Computed values

Within PBEsol+D3(BJ), an In2PAs(11-20) slab (P-6m2) (5.8 Å film) (remark: doubtful: it includes the strain energy of another functional's geometry) is found to have a γ_surf of 1.0 J/m^2.